| formula | symmetry | case | functional | remark | theoretical E_gap [eV] |
|---|---|---|---|---|---|
| BaFeSi3 | - | (100) film, about 8 Å thick (on the ordered crystal's own axes), with Co for the outermost Fe | DFT-HSE06 | - | 0.00 |
| Sc₈C₂O | C2/m | - | DFT-HSE06 | - | 0.00 |
| ZnCu₂PdY₄ | R-3m | - | SOGGA | - | 0.00 |
| NiCu₂Pt₆WMo₂ | Amm2 | - | DFT-HSE06 | - | 0.00 |
| AuY₅Te₄ | - | (001)-oriented slab, roughly 9 angstroms thick, using the ordered phase's crystallographic axes, outermost yttrium atoms replaced by scandium | DFT-r2SCAN | - | 0.00 |
| Hg₂Cd₄SeSTe₄ | C222 | - | DFT (LDA) | - | 0.00 |
| Ni₈Co₄Fe (100) | C2/m | d_slab = 3.9 Å | DFT-HSE06 | - | 0.00 |
| AlIn₅As₆ | P31m | - | DFT-PBEsol | - | 0.00 |
| PdPt₂Ni₂Ru | I-4m2 | - | DFT-HSE06 | - | 0.00 |
| GaAuMg₂Se₄ (100) | I-42m | d_slab = 14.8 Å | DFT-HSE06 | - | 2.01 |
| Ba₅Se₄Te (100) | Immm | d_slab = 4.7 Å | DFT-HSE06 | - | 3.08 |
| ZrTiMo2C4 | C2/m | - | DFT-HSE06 | - | 0.00 |
| Y₄BS₃ | Cmmm | - | DFT-HSE06 | - | 0.00 |
| Sb2Te2SeS | P-1 | - | DFT-r2SCAN | doubtful: this method may have relaxed the cell to another structure than the given one | 0.76 |
| GdCu2Si2 | I4/mmm | - | TM | - | 0.00 |
| Bi₂PbS₄ | R-3m | isolated sheet, 2-layer | DFT (LDA) | - | 0.74 |